Calculated properties

1. monoclinic AlIn2O6Sc in Cm, uniaxially strained by +1% along [100]: PBE lattice constant a 13.24 Å, lattice constant b 3.266 Å, lattice constant c 6.226 Å, density 5.020 g/cm³, mean distance to the nearest neighbour 1.958 Å, shortest distance from In to its first shell of neighbours 2.013 Å
2. monoclinic Ni3PdSi2Sn2 in Pm: PBE density of states within about 0.2 eV of the Fermi level 0.500 states/eV per atom
3. tetragonal NbW2 in I4/mmm: PBE density of states within about 0.2 eV of the Fermi level 0.414 states/eV per atom
4. tetragonal CCa6P2Te in P4/mmm: PBEsol calculated band gap 0.15 eV
5. tetragonal AlNbO4 in P-4m2, P = 10 GPa: PBEsol calculated smallest direct gap 2.332 eV
6. rhombohedral C2HfSi in R3m: SevenNet-l3i5 (machine-learned potential) (remark: without LO-TO splitting) top optical phonon 800 cm⁻¹
7. orthorhombic AgCu5Pb2 in Amm2: PBE volume 17.0 Å³ per atom
8. NaLaSn2O6 in P4/mmm: LAK volume 13.5 Å³ per atom